{"compound": "HfAgZn2", "space_group": "Immm", "method": "SOGGA", "electronic density of states near the Fermi level (within about 0.4 eV) [states/eV per atom]": 0.399}
{"compound": "HfAlB4", "space_group": "P6/mmm", "system": "2 + 2 superlattice", "method": "hybrid DFT (HSE06)", "electronic density of states near the Fermi level (within about 0.4 eV) [states/eV per atom]": 0.143}
{"compound": "Mn3PtC", "space_group": "P-4m2", "system": "on the lattice of Mn3PtN", "method": "PBEsol+SOC", "electronic density of states near the Fermi level (within about 0.4 eV) [states/eV per atom]": 0.743, "highest spin moment of any atom [Bohr magnetons]": 2.475, "maximum absolute site-resolved orbital moment m_orb [Bohr magnetons]": 0.061}
{"compound": "Ta2NbC3", "space_group": "P4/nmm", "method": "DFT (r2SCAN)", "electronic density of states near the Fermi level (within about 0.4 eV) [states/eV per atom]": 0.293}
{"compound": "RuN2 (ruthenium dinitride)", "space_group": "Pnnm", "method": "hybrid DFT (HSE06)", "electronic density of states near the Fermi level (within about 0.4 eV) [states/eV per atom]": 0.247}
{"compound": "Ba2PdCuP2", "space_group": "Amm2", "method": "SOGGA", "remark": "doubtful", "electronic density of states near the Fermi level (within about 0.4 eV) [states/eV per atom]": 0.338}
{"compound": "ZrSc7Sn4", "space_group": "I-42m", "method": "r2SCAN+SOC", "electronic density of states near the Fermi level (within about 0.4 eV) [states/eV per atom]": 0.724}
{"compound": "MoFe2Si", "space_group": "I4/mmm", "method": "DFT (PBEsol)", "electronic density of states near the Fermi level (within about 0.4 eV) [states/eV per atom]": 0.860, "near-E_F spin polarization [%]": 66.31, "highest zone-center phonon frequency of the computed cell [cm⁻¹]": 328.9, "highest spin moment of any atom [Bohr magnetons]": 0.920}
{"compound": "WS2O", "space_group": "P6/mmm", "method": "hybrid DFT (HSE06)", "electronic density of states near the Fermi level (within about 0.4 eV) [states/eV per atom]": 0.254, "modulus of rigidity (Hill average) [GPa]": 71.61, "VRH-averaged elastic modulus E [GPa]": 176.9, "C11 [GPa]": 210.6, "C12 [GPa]": 50.89, "C13 [GPa]": 20.72}
{"compound": "V3ReW2P6", "space_group": "P-31m", "method": "DFT-LDA", "electronic density of states near the Fermi level (within about 0.4 eV) [states/eV per atom]": 0.461}
{"compound": "SrPdRuGe2", "space_group": "F222", "method": "vdW-DF2", "electronic density of states near the Fermi level (within about 0.4 eV) [states/eV per atom]": 0.492}
{"compound": "HfZr3Ag8", "space_group": "Immm", "method": "hybrid DFT (HSE06)", "electronic density of states near the Fermi level (within about 0.4 eV) [states/eV per atom]": 0.370}
{"compound": "ordered CaLaAl0.5Ga1.5Si2", "space_group": "Cm", "method": "hybrid DFT (HSE06)", "electronic density of states near the Fermi level (within about 0.4 eV) [states/eV per atom]": 0.332, "enthalpy of mixing ΔH_mix from the P-3m1 end members CaLaAl2Si2 and CaLaGa2Si2 [meV/atom]": 1.630}
{"compound": "Co3Ge", "space_group": "Pm-3m", "method": "DFT (PBEsol)", "electronic density of states near the Fermi level (within about 0.4 eV) [states/eV per atom]": 1.575, "near-E_F spin polarization [%]": -52.28, "highest spin moment of any atom [Bohr magnetons]": 0.898}
{"compound": "MnV2S4", "space_group": "P-1", "method": "PBEsol+SOC", "remark": "not the ground state", "electronic density of states near the Fermi level (within about 0.4 eV) [states/eV per atom]": 0.757, "highest spin moment of any atom [Bohr magnetons]": 2.771, "maximum absolute site-resolved orbital moment m_orb [Bohr magnetons]": 0.028}
{"compound": "SrMgAl4", "space_group": "Cmmm", "method": "PBEsol+D3(BJ)", "electronic density of states near the Fermi level (within about 0.4 eV) [states/eV per atom]": 0.472}
{"compound": "Au2Zn", "space_group": "C2/m", "method": "hybrid DFT (HSE06)", "electronic density of states near the Fermi level (within about 0.4 eV) [states/eV per atom]": 0.232}
{"compound": "Nb2Cr3Mo", "space_group": "R-3m", "method": "hybrid DFT (HSE06)", "electronic density of states near the Fermi level (within about 0.4 eV) [states/eV per atom]": 0.674, "modulus of rigidity (Hill average) [GPa]": 49.56, "VRH-averaged elastic modulus E [GPa]": 139.6, "highest zone-center phonon frequency of the computed cell [cm⁻¹]": 397.6, "enthalpy of mixing ΔH_mix from the Fd-3m end members NbCr2 and NbMo2 [meV/atom]": 24.06, "ν_H": 0.408}
{"compound": "Ga3AlNSb3", "space_group": "Pm", "method": "optB88-vdW", "electronic density of states near the Fermi level (within about 0.4 eV) [states/eV per atom]": 0.165}
{"compound": "Ru2CoNi2", "space_group": "C2/m", "method": "DFT (r2SCAN)", "electronic density of states near the Fermi level (within about 0.4 eV) [states/eV per atom]": 1.142, "near-E_F spin polarization [%]": -35.88, "highest spin moment of any atom [Bohr magnetons]": 2.051}
{"compound": "Mo3PtS7Te", "space_group": "P3m1", "method": "rVV10", "electronic density of states near the Fermi level (within about 0.4 eV) [states/eV per atom]": 0.297}
{"compound": "Sc3IrPt2", "space_group": "C2/m", "method": "DFT (PBEsol)", "remark": "doubtful: the cells may differ in a second way, such as a distortion that only some of them made, so their differences needn't come from the stated change", "electronic density of states near the Fermi level (within about 0.4 eV) [states/eV per atom]": 0.575}
{"compound": "SrAuZnSi2", "space_group": "F222", "method": "DFT (PBEsol)", "electronic density of states near the Fermi level (within about 0.4 eV) [states/eV per atom]": 0.232}
{"compound": "Hf2SnSb3", "space_group": "P-4m2", "method": "r2SCAN+SOC", "electronic density of states near the Fermi level (within about 0.4 eV) [states/eV per atom]": 0.321}